Relaxed structures from a DFT study of Fe on Ta's site at the 1/2⟨111⟩ edge dislocation in Ta (Im-3m)

They can include metastable forms and reference structures, such as a clean host or a free molecule. Learned potentials proposed many of the starting structures, and made any amorphous part.

The defect in the dipole's cell (FeTa413), relaxed in PBEsol with the first 232 atoms held:
414
Lattice="32.7401 0 0 0.522 27.8847 -2.6796 0 0 8.0389" pbc="T T T"
Ta 25.494 17.116 -1.394
Ta 26.711 21.93 -1.378
Ta 26.803 26.438 -1.357
Ta 23.833 26.528 -1.364
Ta 3.021 26.77 -1.357
Ta 28.187 17.083 -1.33
Ta 30.885 17.22 -1.304
Ta 0.838 17.426 -1.303
Ta 29.965 21.97 -1.281
Ta 33.022 22.151 -1.322
Ta 29.767 26.477 -1.339
Ta 32.755 26.607 -1.344
Ta 24.707 19.549 -0.19
Ta 6.184 5.792 -0.051
Ta 9.29 5.956 -0.074
Ta 5.526 10.532 -0.064
Ta 27.271 0.84 -0.009
Ta 24.329 0.877 -0.025
Ta 30.217 0.892 0.003
Ta 0.45 1.016 0.001
Ta 21.366 0.99 -0.026
Ta 3.452 1.175 -0.011
Ta 24.4 5.441 -0.013
Ta 27.278 5.415 -0.011
Ta 30.16 5.448 -0.01
Ta 0.31 5.53 -0.017
Ta 21.514 5.519 -0.007
Ta 3.221 5.647 -0.031
Ta 18.609 5.633 0.006
Ta 15.654 5.775 0.022
Ta 24.496 10.09 -0.008
Ta 27.282 10.057 -0.012
Ta 30.071 10.093 -0.016
Ta 21.73 10.191 0.004
Ta 32.836 10.195 -0.029
Ta 2.827 10.346 -0.049
Ta 18.999 10.337 0.022
Ta 27.287 14.749 -0.013
Ta 24.538 14.805 -0.042
Ta 30.036 14.803 0.017
Ta 32.749 14.962 0.012
Ta 27.296 19.495 -0.019
Ta 25.784 24.198 -0.024
Ta 28.8 24.193 -0.001
Ta 31.823 24.31 0.005
Ta 2.1 24.481 -0.013
Ta 12.561 5.95 0.053
Ta 32.509 19.768 0.077
Ta 29.882 19.544 0.167
Ta 7.46 8.271 1.176
Ta 10.058 8.4 1.231
Ta 26.304 3.124 1.326
Ta 29.222 3.143 1.336
Ta 23.382 3.18 1.318
Ta 32.152 3.226 1.341
Ta 20.44 3.291 1.316
Ta 2.375 3.358 1.334
Ta 17.459 3.445 1.331
Ta 5.379 3.523 1.317
Ta 14.437 3.62 1.349
Ta 8.407 3.675 1.308
Ta 11.422 3.705 1.332
Ta 26.337 7.727 1.329
Ta 29.168 7.74 1.324
Ta 23.509 7.775 1.338
Ta 31.992 7.807 1.313
Ta 2.052 7.918 1.29
Ta 4.8 8.064 1.252
Ta 26.363 12.407 1.323
Ta 29.122 12.422 1.332
Ta 23.611 12.481 1.321
Ta 31.87 12.525 1.331
Ta 1.853 12.686 1.319
Ta 26.391 17.084 1.301
Ta 24.613 21.978 1.26
Ta 27.791 26.436 1.332
Ta 24.826 26.488 1.315
Ta 30.761 26.514 1.341
Ta 1.018 26.662 1.331
Ta 20.7 7.869 1.353
Ta 17.931 8 1.388
Ta 15.235 8.176 1.435
Ta 29.084 17.113 1.366
Ta 31.781 17.29 1.379
Ta 1.737 17.488 1.371
Ta 27.856 21.93 1.352
Ta 31.011 22.037 1.38
Ta 1.268 22.199 1.351
Ta 12.629 8.385 1.503
Ta 25.575 19.501 2.494
Ta 4.202 5.692 2.644
Ta 7.202 5.856 2.614
Ta 10.363 5.958 2.646
Ta 1.011 10.242 2.645
Ta 3.728 10.404 2.624
Ta 6.424 10.602 2.617
Ta 25.45 14.774 2.645
Ta 23.775 24.265 2.647
Ta 28.251 0.848 2.677
Ta 22.357 0.944 2.652
Ta 25.311 0.855 2.658
Ta 31.204 0.927 2.684
Ta 1.449 1.067 2.677
Ta 4.454 1.229 2.664
Ta 25.359 5.426 2.667
Ta 28.238 5.42 2.67
Ta 22.477 5.488 2.669
Ta 31.122 5.47 2.668
Ta 1.277 5.566 2.659
Ta 19.581 5.592 2.681
Ta 16.645 5.724 2.694
Ta 13.601 5.907 2.734
Ta 25.423 10.071 2.669
Ta 28.213 10.061 2.667
Ta 30.996 10.12 2.661
Ta 22.649 10.151 2.679
Ta 19.905 10.285 2.695
Ta 28.207 14.755 2.678
Ta 30.944 14.846 2.698
Ta 0.909 15.026 2.688
Ta 0.666 19.828 2.743
Ta 26.79 24.183 2.664
Ta 29.805 24.215 2.688
Ta 32.833 24.369 2.678
Ta 28.145 19.488 2.77
Ta 30.743 19.623 2.818
Ta 8.321 8.349 3.827
Ta 5.696 8.124 3.917
Ta 25.653 21.937 3.944
Ta 27.276 3.122 4.009
Ta 21.424 3.248 3.995
Ta 24.357 3.154 4
Ta 30.196 3.165 4.017
Ta 0.395 3.265 4.02
Ta 3.371 3.411 4.008
Ta 18.457 3.39 4.005
Ta 6.389 3.582 3.99
Ta 15.448 3.561 4.022
Ta 9.412 3.696 3.997
Ta 12.428 3.689 4.02
Ta 27.281 7.724 4.008
Ta 0.189 7.84 3.988
Ta 21.633 7.833 4.026
Ta 24.45 7.754 4.015
Ta 30.111 7.757 4.001
Ta 2.975 7.963 3.957
Ta 10.906 8.393 4.021
Ta 24.526 12.447 4
Ta 27.283 12.402 4.006
Ta 30.04 12.447 4.013
Ta 21.789 12.573 4.006
Ta 32.78 12.575 4.008
Ta 2.755 12.745 3.994
Ta 27.288 17.072 4.005
Ta 24.593 17.164 3.961
Ta 32.027 22.1 4.046
Ta 28.777 26.449 4.018
Ta 25.816 26.456 3.996
Ta 22.84 26.574 3.997
Ta 31.755 26.557 4.019
Ta 2.019 26.716 4.007
Ta 18.849 7.953 4.055
Ta 16.126 8.109 4.093
Ta 29.986 17.161 4.052
Ta 32.679 17.36 4.059
Ta 28.924 21.933 4.071
Ta 13.497 8.335 4.184
Ta 26.445 19.487 5.234
Ta 26.291 0.843 5.343
Ta 23.344 0.906 5.332
Ta 20.37 1.039 5.337
Ta 26.318 5.417 5.347
Ta 29.198 5.43 5.35
Ta 23.439 5.462 5.347
Ta 32.085 5.498 5.346
Ta 2.246 5.605 5.333
Ta 5.189 5.74 5.317
Ta 8.249 5.922 5.276
Ta 26.352 10.06 5.348
Ta 29.143 10.073 5.346
Ta 31.918 10.155 5.336
Ta 1.921 10.292 5.318
Ta 4.627 10.466 5.299
Ta 23.631 14.848 5.316
Ta 26.367 14.756 5.335
Ta 24.78 24.224 5.327
Ta 29.233 0.866 5.36
Ta 32.195 0.968 5.363
Ta 2.45 1.121 5.352
Ta 20.549 5.554 5.356
Ta 17.63 5.677 5.368
Ta 14.644 5.837 5.394
Ta 11.507 5.959 5.377
Ta 23.571 10.117 5.355
Ta 20.815 10.236 5.369
Ta 29.124 14.773 5.369
Ta 31.848 14.901 5.376
Ta 1.809 15.088 5.364
Ta 27.793 24.181 5.35
Ta 30.811 24.254 5.37
Ta 1.099 24.425 5.352
Ta 29.014 19.499 5.517
Ta 31.619 19.701 5.46
Ta 9.189 8.391 6.52
Ta 3.892 8.011 6.624
Ta 6.586 8.191 6.572
Ta 25.331 3.135 6.682
Ta 28.249 3.129 6.692
Ta 22.405 3.211 6.675
Ta 31.172 3.193 6.699
Ta 1.382 3.31 6.697
Ta 19.451 3.338 6.679
Ta 4.373 3.466 6.682
Ta 16.456 3.501 6.696
Ta 7.401 3.637 6.664
Ta 10.419 3.708 6.684
Ta 13.432 3.663 6.708
Ta 25.393 7.737 6.691
Ta 28.225 7.728 6.686
Ta 22.569 7.802 6.701
Ta 31.052 7.78 6.677
Ta 1.123 7.877 6.66
Ta 19.771 7.909 6.722
Ta 25.444 12.422 6.681
Ta 28.203 12.407 6.689
Ta 22.698 12.524 6.682
Ta 30.956 12.482 6.692
Ta 0.948 12.629 6.683
Ta 3.656 12.804 6.67
Ta 17.023 8.051 6.76
Ta 14.357 8.252 6.83
Ta 11.758 8.401 6.805
Ta 22.799 17.295 -1.403
Ta 20.102 17.493 -1.397
Ta 17.379 17.659 -1.384
Ta 14.641 17.765 -1.353
Ta 11.886 17.902 -1.387
Ta 23.565 22.046 -1.4
Ta 20.571 22.207 -1.376
Ta 17.647 22.325 -1.368
Ta 9.034 22.443 -1.353
Ta 11.922 22.387 -1.392
Ta 20.837 26.681 -1.353
Ta 6.02 26.919 -1.369
Ta 8.982 27.015 -1.367
Ta 3.55 17.601 -1.321
Ta 6.3 17.742 -1.337
Ta 9.086 17.826 -1.347
Ta 3.229 22.284 -1.336
Ta 6.137 22.386 -1.347
Ta 14.775 22.425 -1.345
Ta 17.839 26.844 -1.339
Ta 11.92 27.03 -1.347
Ta 14.863 26.967 -1.334
Ta 8.221 10.733 -0.057
Ta 22.074 19.775 -0.101
Ta 19.349 19.933 -0.069
Ta 13.727 20.133 -0.094
Ta 16.558 20.051 -0.051
Ta 18.37 1.146 -0.013
Ta 6.458 1.332 -0.025
Ta 15.369 1.307 -0.001
Ta 9.436 1.435 -0.023
Ta 12.394 1.424 0
Ta 16.3 10.522 0.037
Ta 13.612 10.726 0.034
Ta 10.918 10.821 -0.009
Ta 21.823 14.966 -0.039
Ta 2.713 15.147 0.002
Ta 19.123 15.147 -0.025
Ta 5.43 15.321 -0.011
Ta 16.414 15.317 -0.009
Ta 8.173 15.447 -0.018
Ta 10.931 15.515 -0.016
Ta 13.676 15.458 -0.005
Ta 2.495 19.927 0.039
Ta 5.29 20.05 0.013
Ta 8.116 20.13 -0.004
Ta 10.93 20.162 0.022
Ta 22.76 24.322 -0.027
Ta 19.749 24.494 -0.007
Ta 5.081 24.621 -0.025
Ta 16.781 24.636 0.006
Ta 8.024 24.717 -0.025
Ta 10.948 24.735 -0.022
Ta 13.845 24.715 -0.005
Ta 20.881 12.628 1.331
Ta 18.175 12.801 1.345
Ta 4.558 12.868 1.307
Ta 7.266 13.048 1.298
Ta 10.003 13.14 1.315
Ta 23.693 17.225 1.279
Ta 20.999 17.432 1.279
Ta 18.288 17.606 1.295
Ta 15.544 17.749 1.313
Ta 7.224 17.774 1.341
Ta 10.009 17.839 1.331
Ta 12.785 17.837 1.326
Ta 21.557 22.159 1.3
Ta 4.201 22.322 1.338
Ta 18.611 22.29 1.312
Ta 7.104 22.414 1.332
Ta 12.849 22.438 1.328
Ta 15.713 22.386 1.325
Ta 9.988 22.456 1.327
Ta 21.837 26.624 1.323
Ta 4.025 26.822 1.318
Ta 18.833 26.786 1.336
Ta 15.849 26.935 1.35
Ta 7.013 26.958 1.31
Ta 9.963 27.033 1.314
Ta 12.899 27.02 1.338
Ta 15.476 12.988 1.359
Ta 12.756 13.128 1.351
Ta 4.462 17.652 1.353
Ta 9.123 10.78 2.629
Ta 22.724 14.903 2.638
Ta 20.021 15.092 2.649
Ta 22.966 19.709 2.558
Ta 20.263 19.885 2.603
Ta 17.488 20.014 2.643
Ta 14.695 20.109 2.623
Ta 19.37 1.093 2.662
Ta 16.368 1.255 2.675
Ta 7.452 1.374 2.653
Ta 10.422 1.448 2.664
Ta 13.384 1.393 2.68
Ta 17.197 10.458 2.713
Ta 14.508 10.665 2.716
Ta 11.816 10.808 2.695
Ta 3.616 15.207 2.678
Ta 17.315 15.263 2.666
Ta 6.339 15.368 2.665
Ta 14.587 15.433 2.678
Ta 9.086 15.47 2.662
Ta 11.846 15.5 2.673
Ta 3.42 19.972 2.708
Ta 6.224 20.083 2.692
Ta 9.057 20.148 2.693
Ta 11.903 20.159 2.741
Ta 20.746 24.436 2.665
Ta 3.1 24.531 2.662
Ta 17.76 24.587 2.683
Ta 6.063 24.662 2.653
Ta 8.992 24.744 2.656
Ta 11.913 24.744 2.67
Ta 14.812 24.677 2.686
Ta 19.076 12.743 4.02
Ta 5.457 12.931 3.983
Ta 16.375 12.927 4.034
Ta 8.172 13.088 3.979
Ta 13.666 13.097 4.037
Ta 10.922 13.151 4.008
Ta 21.899 17.365 3.957
Ta 2.641 17.547 4.046
Ta 19.196 17.555 3.97
Ta 5.377 17.697 4.028
Ta 16.454 17.705 3.988
Ta 8.149 17.804 4.023
Ta 10.921 17.828 4.002
Ta 13.682 17.871 4.037
Ta 22.552 22.109 3.972
Ta 2.253 22.243 4.028
Ta 19.586 22.247 3.988
Ta 5.168 22.359 4.015
Ta 8.062 22.434 4.014
Ta 13.775 22.365 4.047
Ta 16.669 22.352 4.002
Ta 10.926 22.473 4
Ta 19.835 26.733 4.012
Ta 5.023 26.874 3.994
Ta 16.839 26.888 4.025
Ta 7.996 26.996 3.991
Ta 10.942 27.035 4.003
Ta 13.88 26.996 4.021
Ta 23.842 19.632 5.201
Ta 5.458 1.283 5.338
Ta 8.447 1.41 5.333
Ta 7.322 10.673 5.3
Ta 10.021 10.811 5.326
Ta 20.923 15.03 5.325
Ta 18.218 15.21 5.338
Ta 7.258 15.415 5.344
Ta 10.013 15.495 5.348
Ta 21.172 19.835 5.27
Ta 18.404 19.976 5.308
Ta 15.543 20.081 5.324
Fe 12.817 20.151 5.343
Ta 21.751 24.382 5.338
Ta 4.094 24.579 5.339
Ta 7.048 24.691 5.336
Ta 9.975 24.743 5.345
Ta 17.371 1.2 5.35
Ta 11.408 1.444 5.354
Ta 14.376 1.353 5.361
Ta 18.096 10.395 5.388
Ta 15.402 10.593 5.397
Ta 12.712 10.777 5.389
Ta 4.521 15.265 5.353
Ta 15.5 15.375 5.35
Ta 12.762 15.491 5.353
Ta 1.578 19.88 5.412
Ta 4.355 20.014 5.378
Ta 7.186 20.11 5.363
Ta 10.075 20.155 5.359
Ta 18.748 24.541 5.356
Ta 12.878 24.724 5.352
Ta 15.79 24.659 5.358
Ta 19.979 12.684 6.694
Ta 17.277 12.859 6.708
Ta 6.36 12.995 6.659
Ta 14.573 13.049 6.719
Ta 9.087 13.123 6.664
Ta 11.84 13.148 6.699

The defect in the perfect supercell (FeTa215), relaxed in PBEsol with the first 40 atoms held:
216
Lattice="22.7373 0 0 11.3687 20.8855 4.0194 0 0 8.0389" pbc="T T T"
Ta 14.211 0 0
Ta 15.158 0 2.68
Ta 15.158 9.283 2.68
Ta 9.474 13.924 2.68
Ta 12.316 13.924 2.68
Ta 15.158 13.924 2.68
Ta 18 13.924 2.68
Ta 14.211 2.321 4.019
Ta 14.211 6.962 4.019
Ta 14.211 11.603 4.019
Ta 22.737 16.244 4.019
Ta 25.58 16.244 4.019
Ta 28.422 16.244 4.019
Ta 13.263 0 5.359
Ta 13.263 9.283 5.359
Ta 10.421 13.924 5.359
Ta 13.263 13.924 5.359
Ta 16.106 13.924 5.359
Ta 18.948 13.924 5.359
Ta 24.632 18.565 5.359
Ta 27.474 18.565 5.359
Ta 12.316 11.603 6.699
Ta 15.158 11.603 6.699
Ta 20.843 16.244 6.699
Ta 23.685 16.244 6.699
Ta 26.527 16.244 6.699
Ta 29.369 16.244 6.699
Ta 14.211 9.283 8.039
Ta 11.369 13.924 8.039
Ta 14.211 13.924 8.039
Ta 17.053 13.924 8.039
Ta 25.58 18.565 8.039
Ta 13.263 11.603 9.379
Ta 16.106 11.603 9.379
Ta 21.79 16.244 9.379
Ta 24.632 16.244 9.379
Ta 27.474 16.244 9.379
Ta 30.316 16.244 9.379
Ta 23.685 18.565 10.719
Ta 26.527 18.565 10.719
Ta 8.519 0.006 0.001
Ta 17.057 0.003 0.001
Ta 19.903 0.007 0.001
Ta 7.568 2.328 1.333
Ta 10.414 2.322 1.337
Ta 13.262 2.322 1.338
Ta 16.11 2.322 1.341
Ta 18.959 2.328 1.342
Ta 21.813 2.334 1.34
Ta 1.926 2.399 1.304
Ta 21.812 6.95 1.338
Ta 4.742 6.963 1.345
Ta 16.11 6.961 1.341
Ta 18.959 6.956 1.341
Ta 4.742 2.317 1.35
Ta 3.762 4.641 2.61
Ta 0.957 0.029 2.673
Ta 3.784 0.02 2.68
Ta 6.63 0.003 2.684
Ta 9.471 0.001 2.681
Ta 12.314 0.002 2.679
Ta 18.006 0.004 2.679
Ta 20.851 0.005 2.678
Ta 6.615 4.64 2.661
Ta 9.465 4.641 2.671
Ta 12.312 4.641 2.678
Ta 15.16 4.642 2.679
Ta 18.011 4.642 2.684
Ta 20.863 4.641 2.679
Ta 23.689 4.64 2.709
Ta 6.63 9.28 2.683
Ta 9.471 9.281 2.68
Ta 12.314 9.281 2.679
Ta 18.006 9.279 2.679
Ta 20.851 9.277 2.676
Ta 23.697 9.251 2.671
Ta 26.524 9.263 2.678
Ta 23.687 13.919 2.679
Ta 26.526 13.917 2.679
Ta 29.367 13.921 2.681
Ta 2.842 2.344 4.021
Ta 5.669 2.334 4.021
Ta 8.513 2.325 4.016
Ta 11.363 2.322 4.018
Ta 17.06 2.323 4.021
Ta 19.909 2.325 4.023
Ta 22.752 2.334 4.02
Ta 5.67 6.949 4.018
Ta 22.753 6.949 4.018
Ta 25.58 6.939 4.018
Ta 8.513 6.957 4.016
Ta 11.362 6.959 4.018
Ta 17.059 6.96 4.021
Ta 19.909 6.958 4.022
Ta 8.521 11.6 4.02
Ta 11.366 11.602 4.02
Ta 17.055 11.602 4.019
Ta 19.9 11.599 4.019
Ta 22.741 11.596 4.015
Ta 25.58 11.589 4.019
Ta 28.419 11.597 4.023
Ta 11.37 16.249 4.018
Ta 17.05 16.249 4.02
Ta 19.894 16.246 4.02
Ta 31.264 16.246 4.019
Ta 14.21 16.251 4.019
Ta 4.733 4.643 5.33
Ta 1.898 0.019 5.36
Ta 4.725 0.031 5.368
Ta 7.571 0.005 5.362
Ta 10.416 0.003 5.359
Ta 16.108 0.002 5.359
Ta 18.951 0.001 5.359
Ta 21.792 0.002 5.356
Ta 7.559 4.641 5.36
Ta 10.411 4.64 5.355
Ta 13.262 4.641 5.359
Ta 16.11 4.642 5.361
Ta 18.957 4.642 5.368
Ta 21.807 4.642 5.378
Ta 24.661 4.641 5.429
Ta 7.571 9.277 5.361
Ta 10.415 9.278 5.36
Ta 16.108 9.281 5.36
Ta 18.951 9.281 5.358
Ta 21.792 9.28 5.354
Ta 24.638 9.262 5.358
Ta 27.465 9.254 5.366
Ta 7.578 13.923 5.36
Ta 21.792 13.921 5.358
Ta 24.633 13.918 5.36
Ta 27.474 13.918 5.36
Ta 10.425 18.571 5.358
Ta 13.265 18.58 5.359
Ta 16.103 18.578 5.361
Ta 18.946 18.566 5.362
Ta 21.788 18.566 5.36
Ta 30.319 18.568 5.359
Ta 6.61 2.332 6.7
Ta 9.463 2.326 6.698
Ta 12.312 2.322 6.697
Ta 15.159 2.322 6.7
Ta 18.008 2.323 6.702
Ta 20.855 2.329 6.707
Ta 23.68 2.32 6.693
Ta 3.757 2.401 6.738
Ta 3.759 6.884 6.734
Ta 6.609 6.949 6.699
Ta 9.463 6.955 6.697
Ta 12.312 6.961 6.698
Ta 15.159 6.96 6.701
Ta 18.008 6.961 6.702
Ta 20.854 6.955 6.706
Ta 23.68 6.965 6.69
Ta 6.628 11.596 6.7
Ta 9.471 11.6 6.699
Ta 18.002 11.602 6.699
Ta 20.845 11.602 6.697
Ta 23.688 11.59 6.697
Ta 26.526 11.588 6.699
Ta 9.475 16.245 6.699
Ta 12.317 16.25 6.699
Ta 17.998 16.247 6.701
Ta 15.157 16.251 6.698
Ta 0.009 0.015 8.04
Ta 2.841 0.028 8.04
Ta 5.673 0.015 8.038
Ta 11.365 0.003 8.037
Fe 2.842 4.64 8.039
Ta 5.592 4.64 8.033
Ta 8.496 4.64 8.035
Ta 11.36 4.641 8.036
Ta 14.211 4.641 8.039
Ta 17.062 4.642 8.041
Ta 19.925 4.642 8.043
Ta 22.829 4.642 8.045
Ta 5.675 9.267 8.037
Ta 8.518 9.275 8.038
Ta 11.365 9.28 8.038
Ta 17.056 9.28 8.04
Ta 19.903 9.277 8.038
Ta 22.748 9.267 8.04
Ta 25.58 9.254 8.038
Ta 8.526 13.922 8.039
Ta 19.896 13.922 8.038
Ta 22.74 13.919 8.038
Ta 25.58 13.917 8.039
Ta 28.42 13.919 8.04
Ta 11.371 18.571 8.035
Ta 14.21 18.579 8.039
Ta 17.05 18.571 8.044
Ta 19.891 18.569 8.04
Ta 22.735 18.566 8.04
Ta 28.424 18.566 8.038
Ta 31.269 18.568 8.038
Ta 24.664 6.881 9.34
Ta 7.567 6.954 9.371
Ta 10.414 6.959 9.376
Ta 13.263 6.96 9.377
Ta 7.578 11.601 9.379
Ta 10.42 11.602 9.379
Ta 18.952 11.6 9.379
Ta 21.795 11.596 9.376
Ta 24.634 11.588 9.379
Ta 27.473 11.59 9.38
Ta 10.423 16.247 9.377
Ta 16.103 16.249 9.379
Ta 18.947 16.245 9.38
Ta 13.264 16.251 9.379
Ta 20.843 13.923 10.717
Ta 12.318 18.578 10.717
Ta 15.156 18.581 10.719
Ta 17.995 18.572 10.721
Ta 20.839 18.568 10.719
Ta 29.37 18.566 10.718
Ta 32.213 18.566 10.719
